Calculated properties

| crystal | space group | method | result |
|---|---|---|---|
| orthorhombic La4Pd3Ga | Pmm2, orthorhombic | DFT-r2SCAN | stiffness coefficient c44 24.7 GPa; stiffness coefficient c55 9.9 GPa; stiffness coefficient c66 23.2 GPa |
| hexagonal SrPd6Ga4 | P-6m2, hexagonal | DFT-r2SCAN | stiffness coefficient c11 187 GPa; stiffness coefficient c12 99.4 GPa; stiffness coefficient c13 103 GPa; stiffness coefficient c33 176 GPa; stiffness coefficient c44 54.9 GPa |
| monoclinic Eu3Al2Ge4 | C2/m, monoclinic | DFT-r2SCAN | stiffness coefficient c11 77.6 GPa; stiffness coefficient c12 51.6 GPa; stiffness coefficient c13 21.3 GPa; stiffness coefficient c22 123 GPa; stiffness coefficient c23 21.9 GPa; stiffness coefficient c33 124 GPa |
| Ti3TaAl2C2 | P3m1 | DFT-r2SCAN | stiffness coefficient c11 346 GPa; stiffness coefficient c12 75.9 GPa; stiffness coefficient c13 79.2 GPa; stiffness coefficient c33 302 GPa; stiffness coefficient c44 131 GPa; stiffness coefficient c14 -3.5 GPa |
| orthorhombic Cu2GaSe3 | Imm2, orthorhombic | DFT-r2SCAN | stiffness coefficient c11 108 GPa; stiffness coefficient c12 40.9 GPa; stiffness coefficient c13 63.4 GPa; stiffness coefficient c22 114 GPa; stiffness coefficient c23 59.7 GPa; stiffness coefficient c33 92.8 GPa |
| orthorhombic LaAg10Zn2 | Fmmm, orthorhombic | DFT-r2SCAN | stiffness coefficient c44 39.2 GPa; stiffness coefficient c55 18.0 GPa; stiffness coefficient c66 18.2 GPa |
| orthorhombic HgZn3O4 | Pmn2_1, orthorhombic | DFT-r2SCAN | stiffness coefficient c44 26.2 GPa; stiffness coefficient c55 26.2 GPa; stiffness coefficient c66 25.5 GPa |
| monoclinic MgV4O8 | C2, monoclinic | r²SCAN+U | stiffness coefficient c11 216 GPa; stiffness coefficient c12 114 GPa; stiffness coefficient c13 102 GPa; stiffness coefficient c22 168 GPa; stiffness coefficient c23 93.6 GPa; stiffness coefficient c33 201 GPa |
| tetragonal Ca5Au2Ga | I4/mcm, tetragonal | DFT-r2SCAN | stiffness coefficient c11 59.6 GPa; stiffness coefficient c12 31.8 GPa; stiffness coefficient c13 28.8 GPa; stiffness coefficient c33 49.9 GPa; stiffness coefficient c44 18.6 GPa; stiffness coefficient c66 25.7 GPa |
| monoclinic V6Al2Sn | C2/m, monoclinic | DFT-r2SCAN | stiffness coefficient c44 87.0 GPa; stiffness coefficient c55 61.9 GPa; stiffness coefficient c66 97.9 GPa; stiffness coefficient c15 6.7 GPa; stiffness coefficient c25 -1.0 GPa; stiffness coefficient c35 8.2 GPa |
| triclinic RhSi4As4 | P1, triclinic | DFT-r2SCAN | stiffness coefficient c45 6.6 GPa; stiffness coefficient c46 8.9 GPa; stiffness coefficient c56 -1.1 GPa |
| monoclinic Pb2PdCl6 | P2_1/c, monoclinic | r²SCAN+rVV10 | stiffness coefficient c44 20.0 GPa; stiffness coefficient c55 14.8 GPa; stiffness coefficient c66 17.6 GPa; stiffness coefficient c15 -4.5 GPa; stiffness coefficient c25 2.9 GPa; stiffness coefficient c35 0.8 GPa |